Simulation summary

| crystal | space group | functional | remark | result |
|---|---|---|---|---|
| orthorhombic Pt-Ag compound Pt$_{3}$Ag | Pmm2, orthorhombic | DFT-LDA | doubtful: it includes the strain energy of another functional's geometry | energy of formation 0.06 eV per atom |
| orthorhombic scandium indium nitride Sc$_{3}$In$_{2}$N$_{5}$ | Immm, orthorhombic | r2SCAN+SOC | - | volume 11.9 Å³ per atom |
| rhombohedral Hf$_{2}$Zr$_{2}$C$_{3}$O | R-3m, rhombohedral | DFT (PBEsol) | - | energy of formation -1.45 eV per atom |
| tetragonal Ga$_{2}$Al$_{4}$P$_{3}$Sb$_{3}$ | P-4m2, tetragonal | rMGGAC | - | mean electron mass 0.26 electron masses |